Computed values

With r²SCAN+rVV10, we obtain for the strontium magnesium telluride SrMgTe2 (space group Pnma) a computed Eg^dir (with SOC) of 2.26 eV. With r²SCAN, we obtain for Ba2Sn(OH)8 (space group P21/c) a computed Eg^dir (with SOC) of 4.50 eV. With r²SCAN+rVV10, we obtain for the rubidium gold thallium antimonide Rb3Au2TlSb2 (space group Pm) a computed Eg^dir (with SOC) of 0.82 eV. Calculations on ZnSn2O2(PO4)2 (space group Fdd2) with r²SCAN yield a computed Eg^dir (with SOC) of 3.56 eV. Calculations on CsRe3O6F10 (space group P-1) with r²SCAN yield a computed Eg^dir (with SOC) of 3.62 eV. Calculations on the thallium barium vanadium sulfide TlBaVS4 (space group P21/m) with r²SCAN+rVV10 yield a computed Eg^dir (with SOC) of 1.87 eV. Calculations on NH4CsI2 (space group I41/amd) with r²SCAN+rVV10 yield a computed Eg^dir (with SOC) of 3.86 eV. With r²SCAN+rVV10, we obtain for the thallium bismuth chloride Tl4BiCl7 (space group C2/m) a computed Eg^dir (with SOC) of 1.61 eV. With r²SCAN+rVV10, we obtain for C6H12Cl4Hg2N4 (space group Fddd) a computed Eg^dir (with SOC) of 2.80 eV. With r²SCAN, we obtain for the thallium copper sulfide TlCu3S2 (space group C2/m) a computed Eg^dir (with SOC) of 0.63 eV. Calculations on Sr2YBiO6 (space group Pn-3) with r²SCAN yield a computed Eg^dir (with SOC) of 2.94 eV. Calculations on the yttrium tungsten nitride YWN3 (space group Pmc21) with r²SCAN yield a computed Eg^dir (with SOC) of 2.24 eV. With r²SCAN, we obtain for LiTaOsGe (space group F-43m) a computed Eg^dir (with SOC) of 1.71 eV. With r²SCAN+rVV10, we obtain for Tl2BeGeTe4 (space group I-42m) a computed Eg^dir (with SOC) of 0.48 eV. Calculations on the rubidium thallium fluoride Rb2TlF3 (space group C2/m) with r²SCAN yield a computed Eg^dir (with SOC) of 4.23 eV. Calculations on the potassium lithium hafnium oxide KLiHfO3 (space group Cmcm) with r²SCAN yield a computed Eg^dir (with SOC) of 5.02 eV. With r²SCAN, we obtain for SrWON2 (space group P1) a computed Eg^dir (with SOC) of 0.61 eV. With r²SCAN, we obtain for TlAgTeF6 (space group P3) a computed Eg^dir (with SOC) of 3.59 eV. Calculations on Li4PbGeO6 (space group C2) with r²SCAN yield a computed Eg^dir (with SOC) of 3.06 eV. With r²SCAN, we obtain for BaIn2HfF8 (space group P2/m) a computed Eg^dir (with SOC) of 2.48 eV. Calculations on Ba3PbBr4F4 (space group P4mm) with r²SCAN+rVV10 yield a computed Eg^dir (with SOC) of 3.75 eV. Calculations on KPdPaS3 (space group Cmcm) with r²SCAN yield a computed Eg^dir (with SOC) of 0.73 eV. Calculations on K2PoTeO6 (space group Fm-3m) with r²SCAN yield a computed Eg^dir (with SOC) of 2.03 eV. With r²SCAN, we obtain for the thallium zinc beryllium fluoride TlZnBe3F9 (space group P-6c2) a computed Eg^dir (with SOC) of 5.47 eV. Calculations on Ca6PoSe5 (space group C2/m) with r²SCAN+rVV10 yield a computed Eg^dir (with SOC) of 2.27 eV. With r²SCAN, we obtain for barium tungsten oxide (space group Cmcm) a computed Eg^dir (with SOC) of 2.51 eV. Calculations on K7PbBi2B15O30 (space group R32) with r²SCAN yield a computed Eg^dir (with SOC) of 3.09 eV. With r²SCAN+rVV10, we obtain for Sr4P2Te (space group Fd-3m) a computed Eg^dir (with SOC) of 1.66 eV. With r²SCAN+rVV10, we obtain for the rubidium sodium thallium bromide Rb2NaTl3Br6 (space group C2/m) a computed Eg^dir (with SOC) of 3.27 eV. Calculations on Tl3BSe2S (space group P21/m) with r²SCAN+rVV10 yield a computed Eg^dir (with SOC) of 1.03 eV. Calculations on the potassium barium protactinium sulfide K3Ba2PaS6 (space group C2/m) with r²SCAN+rVV10 yield a computed Eg^dir (with SOC) of 2.18 eV. With r²SCAN+rVV10, we obtain for RbK3Ag2Sb2 (space group Pm) a computed Eg^dir (with SOC) of 1.52 eV.